Computed values

When NaZnInCl$_4$ [P2$_1$/m] is calculated with HSE06, the computed band gap E$_g$ is 4.4 eV.

When BaGa$_2$AlGe [Imm2] is calculated with r²SCAN, the n(Al 3p) per atom summed over filled states is 2.0, the normalized first moment of the occupied Al 3p projected density of states about E$_F$ is -4.14 eV, the n(Ge 4s) per atom summed over filled states is 1.4, the normalized first moment of the occupied Ge 4s projected density of states about E$_F$ is -9.01 eV, the n(Ge 4p) per atom summed over filled states is 3.1 and the normalized first moment of the occupied Ge 4p projected density of states about E$_F$ is -3.45 eV.

When LiBr·2H$_2$O [P2$_1$/c] is calculated with r2SCAN+rVV10, the mean Bader basin volume V$_{Bader}$ of Li is 3.3 Å3, the mean Bader basin volume V$_{Bader}$ of O is 17.3 Å3, the mean Bader basin volume V$_{Bader}$ of H is 2.4 Å3 and the mean Bader basin volume V$_{Bader}$ of Br is 38.0 Å3.

We ran r²SCAN on La$_3$Nb$_2$N$_5$Se$_2$ [I4/mmm] and found that its mean Bader basin volume V$_{Bader}$ of La is 19.3 Å3, its mean Bader basin volume V$_{Bader}$ of Nb is 9.9 Å3, its mean Bader basin volume V$_{Bader}$ of N is 13.5 Å3 and its mean Bader basin volume V$_{Bader}$ of Se is 29.4 Å3.

We ran r²SCAN on Sc$_6$Mg$_5$Ge [Cmmm] and found that its stiffness matrix element C$_{44}$ is 61.5 GPa, its stiffness matrix element C$_{55}$ is 59.3 GPa and its stiffness matrix element C$_{66}$ is 10.9 GPa.

When BaSm$_2$Ti$_3$O$_{10}$ [Cmcm] is calculated with r²SCAN, the electron effective mass m* is 0.72 m0.

We ran r²SCAN on Ca2Rh2Ge [Fdd2] and found that its spectral reflectance R(λ) at 450 nm is 46 %, its spectral reflectance R(λ) at 550 nm is 47 %, its spectral reflectance R(λ) at 633 nm is 51 % and its spectral reflectance R(λ) at 650 nm is 52 %.

We ran r²SCAN on ScTaPt2 [Amm2] and found that its colour parameter L* is 78, its CIELAB red-green coordinate a* is -1, its CIELAB yellow-blue coordinate b* is 5 and its CIELAB chroma C* is 5.